At the r²SCAN level, HfS6TaV in #156 shows an electronic density of states near the Fermi level (within about 0.2 eV) of 0.323 states/eV per atom, a spin polarization near EF of 49.64 % and a highest spin moment of any atom of 1.294 Bohr magnetons.
At the PBEsol level, ZrHf2NbN4 in Cmmm (+1.2% uniaxial strain along [010]) shows a V/N of 11.3 Å³ per atom.
According to PBEsol, Si2TiZr in #47 (at 8 GPa) has an electronic density of states near the Fermi level (within about 0.2 eV) of 0.489 states/eV per atom and a mean carrier speed at the Fermi energy of 5.100 10⁵ m/s.
At the r²SCAN level, MoNb in #65 shows a V/N of 16.7 Å³ per atom.